Calculated properties

Within r²SCAN, an interstitial P atom in cubic tantalum monocarbide (Fm-3m) (lowest-energy site, kick-out configuration with P on the C site, P coordinated by 1 C, host C displaced from lattice sites) is found to have a smallest ħω of the three localized P modes in a rigid host lattice of 51 meV, a second-lowest of the three local vibrational mode energies of P (host atoms fixed) of 56 meV and a vibrational quantum hν of P in a rigid host (stiffest of three modes) of 57 meV.